{"formula": "SrS3", "sg": "P-421m", "case": "(100) surface, 6.7 Å film", "xc": "HSE06 hybrid DFT", "electron affinity χ [eV]": 3.47}
{"formula": "rhombohedral BaBiO3 (11-20) surface", "case": "film 6.2 angstroms in thickness", "xc": "r²SCAN+rVV10", "electron affinity χ [eV]": 4.34}
{"formula": "Sn4PtS10", "sg": "C2/m", "case": "isolated sheet, 1-layer slab", "xc": "DFT-LDA", "electron affinity χ [eV]": 5.11}
{"formula": "Ba3ZnN2O (110) surface", "sg": "P4/mmm", "case": "film 8.6 angstroms in thickness", "xc": "r2SCAN meta-GGA", "electron affinity χ [eV]": 1.63}
{"formula": "PbBiO2F (100) surface", "sg": "P21/m", "case": "film 12.3 angstroms in thickness", "xc": "r²SCAN+rVV10", "electron affinity χ [eV]": 2.47}
{"formula": "HgZn2Te3 (11-20) surface", "sg": "P3m1", "case": "film 4.4 angstroms in thickness", "xc": "DFT (PBEsol)", "electron affinity χ [eV]": 3.37}
{"formula": "LiRaFeF6", "sg": "P312", "case": "(11-20) surface, 8.0 Å film", "xc": "r²SCAN+rVV10", "electron affinity χ [eV]": 4.69}
{"formula": "Rb4GaI5 (100) surface", "sg": "I4", "case": "film 5.6 angstroms in thickness", "xc": "WC", "electron affinity χ [eV]": 2.08}
{"formula": "In2Ga2N3As (11-20) surface", "sg": "R3m", "case": "film 7.1 angstroms in thickness", "xc": "HSE06 hybrid DFT", "remark": "doubtful: this k-mesh is coarse for a metal", "electron affinity χ [eV]": 4.33}
{"formula": "Ag2CdGeSe2Te2 (110) surface", "sg": "Fmm2", "case": "film 15.3 angstroms in thickness", "xc": "r2SCAN meta-GGA", "electron affinity χ [eV]": 4.26}
{"formula": "alpha-B", "sg": "R-3m", "case": "(10-11) surface, 4.0 Å film", "xc": "SOGGA", "electron affinity χ [eV]": 5.03}
{"formula": "InAlPSb (010) surface", "sg": "Cc", "case": "film 17.0 angstroms in thickness", "xc": "HISS+SOC", "electron affinity χ [eV]": 3.86}
{"formula": "MoVPt2Se8", "sg": "P2", "case": "isolated sheet, 1-layer slab", "xc": "HSE06 hybrid DFT", "remark": "doubtful: this k-mesh is coarse for a metal", "electron affinity χ [eV]": 5.21}
{"formula": "ZnWO4", "case": "(001) thin film, film thickness ca. 8 Å, Miller indices {101} in the underlying tetragonal lattice, Se substitution at the outermost O positions", "xc": "r2SCAN meta-GGA", "electron affinity χ [eV]": 5.75}
{"formula": "CuMoO4 (110) surface", "sg": "Cmcm", "case": "film 9.6 angstroms in thickness", "xc": "r2SCAN meta-GGA", "remark": "doubtful: the cells may be in different spin or electronic states, so their differences needn't come from the stated change", "electron affinity χ [eV]": 5.14}
{"formula": "CdHg4S2Se3 (100) surface", "sg": "I-4m2", "case": "film 6.4 angstroms in thickness", "xc": "HSE06 hybrid DFT", "electron affinity χ [eV]": 4.32}
{"formula": "ordered InP0.5Sb0.5 (100) surface", "sg": "C2", "case": "film 17.5 angstroms in thickness", "xc": "r²SCAN+D3(BJ)-ATM+SOC", "electron affinity χ [eV]": 4.07}
{"formula": "Rb2HfF6", "sg": "P-3m1", "case": "(11-20) surface, 12.2 Å film", "xc": "HSE06 hybrid DFT", "electron affinity χ [eV]": 1.56}
{"formula": "Ba4As2O (100) surface", "sg": "I4mm", "case": "film 12.6 angstroms in thickness", "xc": "r2SCAN meta-GGA", "electron affinity χ [eV]": 2.07}
{"formula": "AgInTiS3 (010) surface", "sg": "Cmcm", "case": "film 15.1 angstroms in thickness", "xc": "HISS", "electron affinity χ [eV]": 4.05}
{"formula": "RbAgH2Br4 (100) surface", "sg": "I222", "case": "film 9.2 angstroms in thickness", "xc": "TPSS", "electron affinity χ [eV]": 2.98}
{"formula": "Ti2Se3 (10-11) surface", "sg": "R-3c", "case": "film 5.2 angstroms in thickness", "xc": "r²SCAN+SOC", "electron affinity χ [eV]": 4.71}
{"formula": "ZrGeO4", "sg": "I41/amd", "case": "(110) surface, 4.7 Å film", "xc": "DFT (PBEsol)", "electron affinity χ [eV]": 4.45}
{"formula": "FrAgS (100) surface", "sg": "Cmcm", "case": "film 10.7 angstroms in thickness", "xc": "r²SCAN+SOC", "electron affinity χ [eV]": 2.16}